Calculated properties

In4P3Sb (Amm2)
functional: DFT-LDA
volume: 27.0 Å³/atom

Al4CO2S2 (Cmc21)
functional: DFT (PBEsol)
hole mass (harmonic mean over directions): 0.669 m_e
highest zone-centre vibration of the computed cell: 829.3 cm⁻¹

PbCdSn2Te4 (C2/m)
functional: PET-OMat-S (machine-learned potential)
bulk modulus: 40 GPa

Ba3CaBiTe2Br (Immm)
functional: GW (G0W0@HSE06)
calculated band gap: 1.52 eV

AgLiRuSc3 (I4/mmm)
functional: optB88-vdW
remark: doubtful: it includes the strain energy of another functional's geometry
formation energy: -0.34 eV/atom

orthorhombic MgSiN2 (Pna21), +0.8% biaxial strain in the (001) plane
functional: DFT (PBEsol)
volume: 10.8 Å³/atom

Cd3STe3Zn (Pmm2)
functional: DFT (PBEsol)
formation energy: -0.42 eV/atom

CSi7 (P-4m2), -0.8% (110) biaxial strain
functional: LAK
volume: 17.4 Å³/atom

C2GeInSc4 (P-6m2)
functional: SevenNet-l3i5 (machine-learned potential)
shear modulus (Hill average): 51.78 GPa
Young's modulus (Hill average): 130.8 GPa
elastic constant C11: 170.3 GPa
elastic constant C12: 63.40 GPa
elastic constant C13: 56.46 GPa
elastic constant C33: 141.0 GPa

InTa3 (Pm-3n)
functional: LAK
density of states within about 0.2 eV of the Fermi level: 1.364 states/eV per atom

ClCs2KO (P4/mmm)
functional: vdW-DF3-opt1
remark: without LO-TO splitting
highest zone-center phonon frequency: 275 cm-1

PdPtIn2 (Fm-3m), on the lattice of PdNiIn2
functional: DFT (r2SCAN)
lowest optical phonon at the zone centre (negative if imaginary): 106.4 cm⁻¹

CILaN2 (P21/m)
functional: DFT (PBEsol)
elastic Debye temperature: 327.4 K

full-Heusler LiPd2Si
functional: HISS
lowest optical phonon at the zone centre (negative if imaginary): 141.2 cm⁻¹

Si3Zr2 (Fdd2)
functional: LDA (VWN)
density of states within about 0.2 eV of the Fermi level: 0.536 states/eV per atom

AlGaInZr (Pmmm)
functional: DFT-LDA
remark: without LO-TO splitting
highest zone-center phonon frequency: 276 cm-1